Simulation summary

Nd2PdPb (space group Pnma) / r2SCAN meta-GGA (remark: 4f moments left out; the magnetic order is undecided) / magnetic moment 0.10 Bohr magnetons per atom
TiTa2VCr5 (space group R-3m) / r2SCAN meta-GGA / ρ_calc 9.68 g/cc / energy relative to the most stable decomposition products 53 meV atom⁻¹ / cohesive energy 4.73 eV per atom / electronic density of states at the Fermi level N(EF) 0.46 per eV per atom
Ni2IrO5 (space group P21/c) / r2SCAN+U / formation energy per atom -1.00 eV per atom
CaIrO3-type sodium nickel trifluoride / r2SCAN meta-GGA / calculated E_gap 3.31 eV